Simulation summary

[DFT-LDA] Cd2ZnHgS4 [Pm, monoclinic], 1 + 1 superlattice: directional harmonic mean hole mass ⟨1/mh*⟩⁻¹ = 0.239 m0
[r2SCAN meta-GGA] Rb2MnBr2Cl2 [Cmm2], 2 + 2 superlattice (remark: not the ground state): polycrystalline transverse sound velocity = 1.624 km s⁻¹, Debye temperature from elastic wave velocities = 170.1 K
[OFR2] MgHf2C [R-3m]: N(E) within ~0.4 eV of EF = 0.443 states/eV per atom
[DFT (PBEsol)] TaWRh4Ni2 [Cm], 2 + 2 superlattice: average volume per atom = 13.4 Å³/atom
[SevenNet-0 (machine-learned potential)] TbYCuInC [Pmm2], 2 + 2 superlattice: average volume per atom = 20.4 Å³/atom
[r2SCAN meta-GGA] In2AlGaN3As [P3m1, trigonal], 2 + 2 superlattice: average volume per atom = 15.9 Å³/atom
[r2SCAN meta-GGA] Zn2SiGeP4 [Pm, monoclinic], 1 + 1 superlattice: average distance between Ge and its 4 nearest neighbours = 2.386 Å, average distance between Si and its 4 nearest neighbours = 2.316 Å
[N12] Li2AgAuP4 [P1, triclinic], 1 + 1 superlattice (remark: doubtful: it includes the strain energy of another functional's geometry): ΔEf = -0.22 eV/atom